RPBE gives an O vacancy near the interface of SiO2-on-Si(001) (structure model 2) (1.4 Å into the amorphous SiO2 from interface 1, total charge 0, reaction: Si-Si + H2O → Si-OH + H-Si) (remark: one path at one site in one model; the reactants have a lower arrangement; not checked against measurements) an IS energy referenced to the separated reactants, neutral site and gas-phase H2O of 0.62 eV.